{"compound": "alpha-quartz GeO2", "space_group": "P3121", "system": "vacancy of O next to a vacancy of O, charge +1, spin 1/2, about C1 symmetry, nucleus: O with 2 Ge at 1.73 to 1.78 Å, 1.78 Å from the atom with the most spin, the lower in isotropic coupling's size of 2 such", "method": "hybrid DFT (HSE06)", "remark": "this charge is never the stable one", "principal ¹⁷O hyperfine value (smallest in size) [MHz]": 14.8, "principal ¹⁷O hyperfine value (middle in size) [MHz]": 15.2, "principal ¹⁷O hyperfine value (largest in size) [MHz]": -30.4, "core-polarization part of the isotropic ¹⁷O hyperfine coupling [MHz]": 12.4}
{"compound": "surface reaction N2H4(ad) → NH2NH(ad) + H(ad) on ethylbenzene-modified Mo(110) (1.1 molecules nm⁻²)", "system": "1.75 nm² cell, PhEt: ethylbenzene", "method": "RPBE//rev-vdW-DF2", "activation barrier from the adsorbed reactant [eV]": 0.60, "reverse activation barrier from the separately adsorbed products [eV]": 1.77}